Relaxed structures from a DFT study of these cases:
- Al on Ga's site with added F near the interface of amorphous HfO2 on amorphous InGaZnO4
- Al on Ga's site near the interface of amorphous HfO2 on amorphous InGaZnO4

They can include metastable forms and reference structures, such as a clean host or a free molecule. Learned potentials proposed many of the starting structures, and made any amorphous part.

A periodic cell (AlFGa19Hf40In20O160Zn20, net moment 1 μB), relaxed in HSE06:
261
Lattice="11 0 0 0 11 0 0 0 26.3517" pbc="T T T"
O 7.915 1.088 0.058
O 6.059 8.424 0.108
In 1.718 9.329 0.238
O 4.36 5.738 0.423
O 5.206 0.094 0.48
Ga 0.85 4.325 0.713
O 3.432 8.29 0.656
In 9.603 2.097 0.925
O 10.392 5.608 0.871
Zn 5.227 2.032 1.002
O 0.188 7.972 1.121
O 7.681 9.792 1.507
Zn 6.967 7.465 1.57
O 7.19 5.405 1.66
In 4.852 9.558 1.803
In 1.89 1.028 1.91
In 9.703 9.507 1.876
O 0.74 10.289 1.86
O 0.739 2.816 1.978
O 1.84 5.352 1.974
Zn 7.269 0.596 2.055
O 3.642 2.142 2.206
Ga 9.003 5.494 2.203
In 3.629 6.606 2.187
O 8.764 7.427 2.318
O 6.594 2.404 2.394
Ga 0.644 6.752 2.452
O 9.236 3.66 2.634
O 9.246 0.883 2.693
O 5.351 7.734 2.77
O 3.213 10.433 2.808
Zn 2.953 3.781 2.879
Zn 6.198 4.212 2.881
O 1.98 7.814 3.097
O 5.864 10.822 3.397
O 4.513 4.876 3.455
O 10.464 5.911 3.624
Ga 1.648 9.605 3.559
Zn 4.247 0.916 3.7
Zn 8.156 2.434 3.84
In 0.095 3.827 3.798
O 10.278 9.265 3.933
O 1.223 0.582 4.1
O 7.646 5.934 4.544
In 9.095 7.557 4.516
In 10.195 0.341 4.601
O 1.992 3.983 4.566
In 5.781 7.13 4.73
Ga 6.847 10.333 4.843
O 3.67 6.8 4.922
O 7.266 8.597 4.978
O 6.801 3.207 5.073
O 10.211 2.607 5.203
O 8.183 0.605 5.261
O 3.751 1.659 5.404
O 2.071 9.404 5.408
In 3.626 4.804 5.535
Ga 7.25 4.764 5.913
In 2.025 0.579 6.085
Zn 5.454 2.096 6.053
Ga 2.996 7.983 6.101
O 5.983 0.022 6.338
O 5.62 5.562 6.302
O 9.885 7.446 6.464
O 10.975 10.701 6.495
O 4.749 8.396 6.714
Zn 0.358 8.736 6.743
Ga 10.616 3.001 6.962
Ga 7.747 0.911 7.104
O 0.039 4.724 7.415
O 8.295 4.819 7.432
O 1.809 7.395 7.351
O 3.269 4.479 7.548
Ga 4.891 10.06 7.461
O 1.004 1.883 7.617
Ga 9.712 6.036 7.591
O 6.449 2.161 7.733
Zn 5.555 6.901 7.736
O 3.15 10.638 7.676
O 9.177 2.111 7.787
Zn 1.709 5.574 8.056
O 8.461 10.537 8.1
In 10.403 0.331 8.43
O 7.191 7.198 8.701
O 0.569 9.45 8.805
In 7.755 3.374 9.001
O 5.756 10.256 9.048
Zn 2.057 2.232 9.172
Ga 4.187 4.511 9.235
Ga 2.356 9.877 9.18
Zn 5.428 1.325 9.346
O 4.515 6.36 9.276
O 10.225 6.626 9.321
In 7.569 9.109 9.271
O 3.932 2.713 9.581
O 3.585 8.77 9.948
O 6.111 4.411 10.07
O 2.322 5.374 10.071
Ga 10.875 8.275 10.064
O 2.086 0.369 10.192
O 7.056 1.804 10.315
O 10.174 0.874 10.386
O 4.223 0.348 10.642
O 9.072 3.89 10.558
In 6.316 6.533 10.573
Ga 3.099 7.051 10.552
O 9.259 8.979 10.595
Ga 9.59 5.637 10.759
Al 4.833 9.666 10.911
O 1.438 2.694 10.979
O 6.376 8.715 11.031
O 1.357 7.88 11.086
In 8.413 0.696 11.359
Zn 0.709 0.65 11.633
Ga 1.651 4.399 11.625
O 8.171 6.407 11.614
In 3.469 1.982 11.692
Zn 6.588 3.232 11.808
O 10.966 5.2 11.906
O 4.497 6.764 11.877
O 3.428 4.041 12.178
In 9.82 3.285 12.526
In 8.612 8.442 12.545
F 5.369 1.822 12.592
O 4.373 9.6 12.643
O 0.232 9.954 12.558
O 7.993 2.203 12.875
Ga 4.437 5.296 12.949
Ga 1.018 8.342 12.965
O 8.079 10.508 12.965
O 10.732 1.582 13.193
O 6.157 4.6 13.216
O 2.525 1.002 13.251
O 10.376 7.487 13.375
Zn 5.562 8.387 13.419
O 1.991 6.715 13.458
O 1.108 3.907 13.611
Zn 7.729 5.833 13.736
O 7.224 7.676 13.813
Zn 10.185 10.748 13.919
O 9.359 4.662 14.022
Hf 0.223 5.739 14.15
Zn 3.303 10.34 14.063
Hf 1.382 2.106 14.484
Hf 7.346 1.053 14.595
O 1.864 8.901 14.69
O 4.227 5.556 14.773
O 5.651 2.33 15.207
O 4.706 8.275 15.246
Hf 2.983 7.189 15.261
Hf 5.667 4.303 15.444
O 8.872 10.944 15.357
O 0.597 0.329 15.489
O 8.386 2.414 15.698
O 7.334 5.276 15.732
O 6.041 10.871 15.697
O 2.833 2.614 15.849
O 1.637 5.709 15.827
O 0.05 2.801 15.942
O 10.196 6.043 15.93
O 3.3 10.778 15.986
Hf 9.175 4.303 16.213
Hf 9.934 1.173 16.548
Hf 4.499 1.271 16.549
Hf 5.834 9.061 16.735
Hf 1.322 9.789 16.684
O 7.517 8.095 16.92
O 2.408 7.914 17.117
O 10.814 8.299 17.118
O 5.385 4.36 17.38
Hf 0.596 6.449 17.443
Hf 1.75 3.376 17.486
O 10.883 4.368 17.652
O 10.47 10.64 17.792
O 5.09 7.443 17.872
O 8.308 4.635 17.982
O 5.847 1.504 18.054
Hf 6.744 6.133 18.149
Hf 9.045 8.787 18.122
O 9.325 2.001 18.288
O 3.47 2.313 18.259
O 2.263 10.322 18.324
O 2.103 5.174 18.546
O 5.094 9.963 18.47
O 7.963 10.434 18.55
O 1.032 2.037 18.7
Hf 3.546 8.54 18.996
Hf 5.22 3.245 19.159
O 8.136 7.215 19.189
Hf 9.836 3.781 19.3
O 10.592 6.165 19.316
Hf 9.682 0.427 19.632
Hf 6.318 0.282 19.734
Hf 2.558 0.875 19.689
O 5.847 5.335 19.715
O 1.668 7.801 19.668
O 9.988 9.021 19.951
O 6.837 2.533 20.18
O 4.556 1.297 20.373
Hf 1.38 5.793 20.363
O 8.646 4.785 20.537
O 0.536 0.192 20.608
O 4.265 7.627 20.636
O 3 9.948 20.596
O 9.722 2.205 20.734
O 0.418 4.068 20.735
O 4.176 3.852 20.794
O 8.111 0.19 20.912
Hf 9.256 6.691 20.9
Hf 0.8 9.146 21.022
O 2.278 2.022 21.398
O 5.992 9.938 21.422
Hf 4.675 5.75 21.583
Hf 7.528 3.578 21.743
O 0.161 7.053 21.733
Hf 0.384 2.258 21.868
O 7.923 7.84 21.86
O 2.551 5.958 21.97
Hf 4.19 9.244 22.236
Hf 4.132 2.352 22.321
O 6.506 5.234 22.29
Hf 7.904 9.791 22.373
O 2.084 8.709 22.586
O 10.075 9.568 22.563
O 4.049 0.242 22.841
O 6.173 2.451 22.895
O 8.943 5.64 22.852
O 5.085 7.408 23.072
O 8.749 2.885 23.207
O 4.143 4.3 23.21
O 0.601 0.83 23.448
Hf 1.536 6.984 23.432
O 0.416 3.402 23.528
Hf 7.249 6.746 23.559
O 8.517 0.131 24.006
O 7.243 8.792 24.099
O 3.257 2.122 24.3
Hf 9.694 4.425 24.317
Hf 10.404 10.419 24.361
Hf 7.356 1.992 24.548
O 3.975 9.284 24.493
O 6.129 0.336 24.587
O 0.098 6.033 24.571
O 2.952 6.363 24.687
Hf 4.135 0.251 24.867
O 5.887 5.88 24.884
O 0.628 8.642 24.884
Hf 1.201 2.066 24.994
Hf 3.975 4.371 25.171
O 8.496 6.398 25.243
Hf 4.576 7.442 25.306
O 8.193 3.654 25.504
O 5.528 3.112 25.768
Hf 10.164 7.283 25.839
Hf 7.288 10.037 25.779
O 10.821 0.788 25.922
O 10.706 3.324 25.928
O 9.311 9.252 25.87
O 2.232 3.7 25.996
O 2.393 0.378 26.122
Zn 6.804 4.801 26.221

A periodic cell (AlFGa19Hf40In20O160Zn20, charge -1), relaxed in HSE06:
261
Lattice="11 0 0 0 11 0 0 0 26.3517" pbc="T T T"
O 7.919 1.093 0.058
O 6.058 8.427 0.114
In 1.724 9.331 0.238
O 4.351 5.745 0.437
O 5.206 0.1 0.474
Ga 0.848 4.335 0.714
O 3.432 8.292 0.667
In 9.604 2.105 0.93
O 10.386 5.61 0.867
Zn 5.238 2.037 1.017
O 0.194 7.976 1.121
O 7.676 9.798 1.509
Zn 6.968 7.471 1.578
O 7.185 5.407 1.678
In 4.851 9.565 1.801
In 1.89 1.032 1.911
In 9.706 9.533 1.871
O 0.747 10.294 1.853
O 0.744 2.824 1.974
O 1.835 5.361 1.976
Zn 7.285 0.609 2.051
O 3.644 2.142 2.201
Ga 9 5.501 2.204
In 3.632 6.605 2.216
O 8.773 7.438 2.303
O 6.618 2.41 2.391
Ga 0.644 6.763 2.454
O 9.239 3.66 2.624
O 9.273 0.857 2.67
O 5.355 7.745 2.774
O 3.212 10.437 2.808
Zn 2.952 3.777 2.878
Zn 6.217 4.206 2.933
O 1.977 7.823 3.101
O 5.858 10.835 3.363
O 4.508 4.864 3.451
O 10.459 5.918 3.618
Ga 1.642 9.614 3.561
Zn 4.242 0.919 3.706
In 0.098 3.838 3.789
Zn 8.182 2.439 3.872
O 10.3 9.269 3.921
O 1.226 0.596 4.095
O 7.65 5.965 4.532
In 9.107 7.574 4.509
In 10.204 0.338 4.605
O 1.986 3.995 4.557
In 5.783 7.175 4.743
Ga 6.855 10.36 4.801
O 3.667 6.801 4.886
O 7.286 8.63 4.95
O 6.78 3.254 5.04
O 8.186 0.636 5.226
O 10.165 2.621 5.164
O 3.742 1.695 5.39
O 2.085 9.421 5.402
In 3.629 4.812 5.526
Ga 7.248 4.797 5.9
In 2.031 0.592 6.09
Zn 5.449 2.117 6.054
Ga 2.99 7.98 6.074
O 5.962 0.064 6.255
O 5.625 5.602 6.289
O 9.896 7.46 6.452
O 10.984 10.708 6.491
O 4.754 8.417 6.647
Zn 0.373 8.75 6.768
Ga 10.586 3.003 6.926
Ga 7.742 0.896 7.092
O 1.805 7.366 7.307
O 0.054 4.719 7.359
O 8.311 4.834 7.401
Ga 4.895 10.085 7.403
O 3.285 4.491 7.532
O 0.979 1.906 7.554
Ga 9.741 6.035 7.559
O 6.468 2.163 7.714
Zn 5.553 6.943 7.723
O 3.164 10.668 7.679
O 9.17 2.114 7.769
O 8.501 10.503 8.013
Zn 1.719 5.563 8.052
In 10.409 0.327 8.448
O 7.184 7.237 8.691
O 0.614 9.449 8.789
O 5.838 10.324 8.905
In 7.751 3.392 8.958
Zn 1.982 2.287 9.124
Ga 4.185 4.517 9.242
O 4.487 6.418 9.229
Ga 2.386 9.993 9.245
O 10.28 6.575 9.288
In 7.574 9.152 9.259
Zn 5.429 1.301 9.367
O 3.887 2.685 9.513
O 6.087 4.467 9.985
Ga 10.923 8.238 10.012
O 3.621 8.876 10.009
O 1.943 0.48 10.147
O 2.38 5.362 10.071
O 9.977 0.847 10.379
O 7.016 1.926 10.358
In 6.311 6.576 10.542
Ga 3.142 7.095 10.517
O 9.295 8.887 10.539
O 9.029 3.903 10.554
Ga 9.613 5.628 10.743
O 4.648 0.421 10.916
O 1.323 2.756 10.926
O 1.394 7.838 11.047
O 6.392 8.781 11.048
Al 4.834 9.71 11.097
In 8.223 0.683 11.421
Zn 0.546 0.577 11.513
In 3.31 1.805 11.514
Ga 1.701 4.396 11.62
O 8.17 6.377 11.584
Zn 6.746 3.32 11.762
O 4.529 6.678 11.832
O 10.989 5.188 11.888
O 3.482 3.891 12.126
In 9.899 3.243 12.475
In 8.655 8.38 12.506
O 0.385 9.952 12.578
O 4.21 9.354 12.725
O 8.06 2.229 12.887
Ga 4.437 5.2 12.893
Ga 1.092 8.32 12.939
O 8.373 10.411 12.967
F 6.007 0.643 13.17
O 10.834 1.562 13.171
O 6.161 4.508 13.179
O 2.705 1.057 13.335
O 10.43 7.473 13.339
O 2.036 6.705 13.445
Zn 5.563 8.312 13.491
O 1.179 3.918 13.594
Zn 7.751 5.778 13.696
O 7.244 7.623 13.777
Zn 10.213 10.729 13.883
O 9.409 4.639 13.989
Hf 0.25 5.73 14.126
Zn 3.335 10.347 14.102
Hf 1.438 2.103 14.465
Hf 7.313 1.006 14.632
O 4.254 5.543 14.714
O 1.87 8.86 14.749
O 5.643 2.332 15.242
Hf 3.007 7.181 15.27
O 4.753 8.241 15.334
O 8.903 10.934 15.379
O 0.64 0.329 15.505
Hf 5.666 4.297 15.453
O 8.422 2.431 15.711
O 7.352 5.242 15.669
O 1.669 5.703 15.826
O 2.858 2.614 15.882
O 0.102 2.806 15.938
O 10.226 6.042 15.904
O 6.081 10.882 15.876
O 3.329 10.752 16.028
Hf 9.181 4.299 16.181
Hf 9.958 1.179 16.53
Hf 4.509 1.266 16.586
Hf 1.337 9.777 16.686
Hf 5.851 9.065 16.813
O 7.524 8.065 16.951
O 2.426 7.89 17.149
O 10.824 8.295 17.133
O 5.404 4.393 17.395
Hf 0.604 6.44 17.427
Hf 1.745 3.364 17.484
O 10.881 4.368 17.65
O 10.455 10.637 17.806
O 8.311 4.659 17.962
O 5.101 7.456 17.957
O 5.851 1.528 18.101
Hf 9.059 8.792 18.133
Hf 6.748 6.143 18.187
O 9.328 2.002 18.286
O 3.473 2.317 18.29
O 2.259 10.314 18.349
O 5.083 9.976 18.543
O 2.1 5.17 18.552
O 7.947 10.418 18.577
O 1.032 2.025 18.707
Hf 3.535 8.546 19.024
Hf 5.22 3.262 19.178
O 8.138 7.228 19.219
Hf 9.819 3.791 19.286
O 10.596 6.174 19.315
Hf 9.675 0.442 19.626
Hf 2.554 0.878 19.701
O 5.843 5.346 19.749
O 1.671 7.806 19.705
Hf 6.312 0.292 19.759
O 9.992 9.006 19.969
O 6.835 2.563 20.209
O 4.556 1.307 20.406
Hf 1.375 5.793 20.361
O 8.636 4.802 20.527
O 0.521 0.203 20.62
O 2.984 9.959 20.628
O 9.709 2.221 20.734
O 0.405 4.072 20.735
O 4.257 7.641 20.679
O 4.164 3.864 20.808
O 8.113 0.197 20.926
Hf 9.262 6.701 20.903
Hf 0.796 9.156 21.041
O 2.271 2.03 21.41
O 5.994 9.944 21.458
Hf 4.667 5.757 21.602
Hf 7.541 3.604 21.762
O 0.157 7.051 21.75
Hf 0.373 2.267 21.867
O 7.932 7.841 21.882
O 2.542 5.954 21.977
Hf 4.13 2.36 22.329
O 6.498 5.244 22.309
Hf 4.185 9.249 22.258
Hf 7.905 9.796 22.384
O 2.08 8.709 22.61
O 10.082 9.57 22.575
O 4.043 0.251 22.855
O 6.175 2.47 22.909
O 8.928 5.617 22.855
O 5.084 7.414 23.1
O 8.759 2.879 23.219
O 4.141 4.309 23.223
Hf 1.532 6.979 23.435
O 0.597 0.838 23.452
O 0.417 3.41 23.531
Hf 7.244 6.75 23.573
O 8.52 0.133 24.011
O 7.246 8.797 24.111
O 3.257 2.133 24.311
Hf 9.693 4.429 24.327
Hf 10.406 10.426 24.369
Hf 7.359 1.996 24.549
O 3.972 9.293 24.511
O 6.132 0.342 24.586
O 0.091 6.038 24.578
O 2.947 6.366 24.697
Hf 4.136 0.262 24.877
O 5.885 5.881 24.904
O 0.623 8.648 24.893
Hf 1.2 2.074 24.995
Hf 3.974 4.377 25.183
O 8.495 6.407 25.245
Hf 4.571 7.443 25.322
O 8.186 3.663 25.508
O 5.524 3.117 25.781
Hf 10.162 7.292 25.848
Hf 7.284 10.043 25.784
O 10.822 0.796 25.926
O 10.704 3.329 25.93
O 9.311 9.263 25.881
O 2.228 3.71 25.998
O 2.391 0.384 26.124
Zn 6.793 4.794 26.245

A periodic cell (AlFGa19Hf40In20O160Zn20, charge -1), relaxed in HSE06:
261
Lattice="11 0 0 0 11 0 0 0 26.3517" pbc="T T T"
O 7.921 1.106 0.061
O 6.059 8.435 0.114
In 1.724 9.339 0.241
O 4.346 5.756 0.439
O 5.209 0.107 0.477
Ga 0.842 4.341 0.713
O 3.433 8.304 0.67
In 9.611 2.106 0.939
O 10.381 5.614 0.864
Zn 5.242 2.043 1.022
O 0.193 7.982 1.123
O 7.675 9.807 1.511
Zn 6.969 7.478 1.577
O 7.187 5.414 1.675
In 4.855 9.576 1.808
In 1.892 1.041 1.916
In 9.705 9.537 1.875
O 0.747 10.301 1.855
O 0.737 2.828 1.971
O 1.834 5.371 1.969
Zn 7.289 0.616 2.064
O 3.646 2.15 2.203
Ga 9 5.505 2.207
In 3.632 6.618 2.218
O 8.773 7.443 2.305
O 6.616 2.416 2.407
Ga 0.644 6.77 2.456
O 9.235 3.663 2.631
O 9.274 0.858 2.675
O 5.359 7.754 2.773
O 3.214 10.45 2.81
Zn 2.95 3.79 2.863
Zn 6.22 4.216 2.931
O 1.976 7.832 3.101
O 4.51 4.872 3.443
O 5.86 10.843 3.376
O 10.46 5.921 3.617
Ga 1.645 9.624 3.561
Zn 4.247 0.933 3.714
In 0.094 3.839 3.796
Zn 8.178 2.45 3.894
O 10.3 9.273 3.922
O 1.224 0.611 4.098
O 1.988 4 4.544
O 7.65 5.961 4.533
In 9.106 7.576 4.512
In 10.203 0.342 4.608
In 5.788 7.179 4.741
Ga 6.853 10.365 4.818
O 3.67 6.813 4.878
O 7.288 8.634 4.952
O 6.777 3.248 5.073
O 8.187 0.638 5.239
O 10.156 2.63 5.175
O 3.748 1.699 5.403
O 2.1 9.44 5.396
In 3.63 4.821 5.51
Ga 7.25 4.802 5.916
In 2.033 0.6 6.093
Zn 5.448 2.119 6.091
Ga 2.995 7.994 6.067
O 5.969 0.065 6.28
O 5.622 5.609 6.283
O 9.893 7.467 6.452
O 10.988 10.701 6.487
O 4.756 8.431 6.642
Zn 0.373 8.748 6.775
Ga 10.564 3.021 6.942
Ga 7.748 0.907 7.106
O 1.806 7.381 7.296
O 0.057 4.733 7.357
O 8.327 4.822 7.401
Ga 4.894 10.089 7.422
O 3.275 4.497 7.509
O 0.963 1.909 7.56
Ga 9.734 6.042 7.563
Zn 5.546 6.95 7.716
O 3.163 10.675 7.689
O 6.465 2.145 7.762
O 9.161 2.112 7.783
O 8.498 10.512 8.035
Zn 1.718 5.58 8.051
In 10.415 0.338 8.431
O 7.197 7.228 8.656
O 0.614 9.463 8.802
O 5.823 10.299 8.942
In 7.732 3.407 9.023
Zn 1.958 2.308 9.133
Ga 4.209 4.521 9.179
O 4.453 6.455 9.209
In 7.577 9.131 9.249
O 10.284 6.608 9.284
Ga 2.386 10.001 9.253
Zn 5.439 1.32 9.383
O 3.864 2.692 9.511
O 6.057 4.505 9.804
Ga 10.915 8.261 10.031
O 3.611 8.887 10.029
O 2.373 5.374 10.061
O 1.959 0.488 10.169
O 10.024 0.837 10.374
O 7.019 1.933 10.443
O 9.169 3.877 10.469
In 6.314 6.536 10.502
Ga 3.143 7.097 10.511
O 9.28 8.907 10.562
Ga 9.643 5.617 10.721
O 4.667 0.429 10.919
O 1.285 2.772 10.931
O 6.402 8.735 11.03
O 1.391 7.851 11.059
Al 4.87 9.711 11.06
In 8.297 0.634 11.4
Zn 0.575 0.526 11.532
In 3.299 1.795 11.506
O 8.172 6.332 11.549
Ga 1.715 4.41 11.598
O 4.541 6.656 11.831
O 0.016 5.214 11.888
Zn 6.611 2.939 12.072
O 3.471 3.871 12.126
In 9.991 3.216 12.401
In 8.619 8.35 12.51
O 0.294 9.906 12.569
O 4.297 9.397 12.722
O 8.222 2.147 12.921
Ga 4.447 5.169 12.879
Ga 1.057 8.296 12.947
O 8.228 10.387 12.983
F 5.96 1.111 13.102
O 10.873 1.516 13.165
O 6.14 4.415 13.183
O 2.707 1.026 13.326
O 10.401 7.447 13.348
O 2.023 6.688 13.441
Zn 5.556 8.236 13.46
O 1.171 3.889 13.587
Zn 7.766 5.687 13.624
O 7.228 7.526 13.754
Zn 10.174 10.718 13.88
O 9.428 4.585 13.963
Hf 0.241 5.7 14.115
Zn 3.358 10.323 14.1
Hf 1.446 2.079 14.461
Hf 7.334 1.02 14.642
O 4.252 5.536 14.694
O 1.874 8.855 14.723
O 5.664 2.342 15.317
Hf 2.996 7.161 15.256
O 4.747 8.212 15.315
O 8.919 10.92 15.371
O 0.653 0.317 15.515
Hf 5.651 4.302 15.479
O 7.36 5.195 15.623
O 8.42 2.396 15.729
O 1.667 5.681 15.825
O 6.075 10.861 15.809
O 2.87 2.594 15.884
O 0.109 2.791 15.936
O 10.219 6.022 15.894
O 3.34 10.724 16.026
Hf 9.175 4.285 16.167
Hf 9.975 1.165 16.536
Hf 4.505 1.25 16.6
Hf 1.344 9.763 16.682
Hf 5.837 9.054 16.787
O 7.518 8.073 16.947
O 2.422 7.882 17.136
O 10.819 8.285 17.123
O 5.409 4.424 17.421
Hf 0.594 6.427 17.416
Hf 1.745 3.358 17.477
O 10.879 4.358 17.646
O 10.459 10.627 17.812
O 8.306 4.668 17.948
O 5.099 7.458 17.956
O 5.857 1.525 18.102
Hf 9.059 8.795 18.129
Hf 6.741 6.15 18.213
O 9.336 2.001 18.285
O 3.479 2.317 18.291
O 2.261 10.312 18.345
O 2.096 5.166 18.547
O 5.084 9.984 18.516
O 7.954 10.425 18.576
O 1.039 2.016 18.698
Hf 3.536 8.548 19.022
Hf 5.221 3.261 19.185
O 8.137 7.239 19.223
Hf 9.814 3.795 19.282
O 10.595 6.173 19.31
Hf 9.675 0.444 19.629
Hf 2.554 0.877 19.703
O 1.675 7.809 19.702
Hf 6.315 0.289 19.756
O 5.845 5.357 19.772
O 9.992 9.001 19.969
O 6.84 2.571 20.21
O 4.56 1.31 20.405
Hf 1.375 5.794 20.355
O 8.63 4.811 20.519
O 0.523 0.203 20.62
O 2.99 9.962 20.624
O 9.711 2.224 20.731
O 0.402 4.075 20.73
O 4.257 7.646 20.677
O 4.165 3.865 20.811
O 8.113 0.201 20.927
Hf 9.264 6.708 20.903
Hf 0.796 9.157 21.038
O 2.271 2.033 21.409
O 5.994 9.944 21.451
Hf 4.665 5.763 21.611
O 0.158 7.054 21.746
Hf 7.544 3.614 21.766
Hf 0.373 2.273 21.867
O 7.933 7.845 21.884
O 2.54 5.956 21.974
Hf 4.132 2.364 22.332
O 6.496 5.247 22.321
Hf 4.186 9.253 22.258
Hf 7.905 9.799 22.385
O 2.081 8.713 22.606
O 10.08 9.574 22.575
O 8.928 5.617 22.849
O 4.047 0.256 22.856
O 6.178 2.476 22.91
O 5.083 7.42 23.099
O 8.767 2.88 23.214
O 4.139 4.313 23.227
Hf 1.533 6.984 23.433
O 0.596 0.843 23.452
O 0.421 3.417 23.53
Hf 7.244 6.755 23.576
O 8.52 0.139 24.013
O 7.243 8.806 24.111
O 3.256 2.135 24.311
Hf 9.694 4.434 24.324
Hf 10.407 10.43 24.37
Hf 7.366 1.999 24.547
O 3.971 9.299 24.511
O 6.132 0.351 24.589
O 0.091 6.044 24.577
O 2.947 6.373 24.696
Hf 4.136 0.268 24.879
O 5.883 5.892 24.908
O 0.624 8.654 24.893
Hf 1.2 2.077 24.996
Hf 3.971 4.385 25.188
O 8.497 6.417 25.24
Hf 4.57 7.452 25.326
O 8.18 3.676 25.494
O 5.518 3.128 25.79
Hf 10.162 7.298 25.848
Hf 7.283 10.051 25.787
O 10.823 0.798 25.927
O 10.699 3.331 25.929
O 9.31 9.268 25.881
O 2.224 3.715 25.999
O 2.392 0.391 26.125
Zn 6.79 4.799 26.244
